With r²SCAN, we obtain for CaY4Cu5 (P4/mmm, tetragonal) an interband ε2 (3 eV) of 6.9 and an interband ε2 (5 eV) of 7.4.

Calculations on La3Co2Sn7 (Cmmm, orthorhombic) with r²SCAN yield a mean Bader basin volume (La) of 23.6 Å³, a mean Bader basin volume (Co) of 16.4 Å³ and a mean Bader basin volume (Sn) of 27.6 Å³.

Calculations on Pt3Ag2 (Cm) with r²SCAN yield a plasma frequency of 4.86 eV, a rms Fermi velocity of 4.02 ×10⁵ m/s, a resistivity times mean free path of 10.1 ×10⁻¹⁶ Ω m², a lowest plasma frequency of 3.00 eV, a highest plasma frequency of 6.39 eV and a resistivity times mean free path along best axis of 6.00 ×10⁻¹⁶ Ω m².

Calculations on CuPdRhS4 (Imma, orthorhombic) with r²SCAN yield an electrons per atom (filled shells, S 3p) of 4.5 and a band centre from the valence band top (filled shells, S 3p) of -3.81 eV.

Calculations on La2IrSi (P21/m, monoclinic) with r²SCAN yield a mean Bader basin volume (La) of 24.1 Å³, a mean Bader basin volume (Ir) of 30.0 Å³ and a mean Bader basin volume (Si) of 23.4 Å³.

Calculations on AuIn2 (Fm-3m) with r²SCAN yield an elastic constant (C11) of 91.8 GPa, an elastic constant (C12) of 55.6 GPa and an elastic constant (C44) of 24.8 GPa.

Calculations on KVO2(SO4) (P212121) with r²SCAN yield a mean Bader charge (K) of 0.91 e, a mean Bader charge (V) of 2.31 e, a mean Bader charge (S) of 4.05 e and a mean Bader charge (O) of -1.21 e.

Calculations on Na2CoF4 (Pbam, orthorhombic) with r2SCAN+U yield a distance to the next valence band of its spin of 0.07 eV.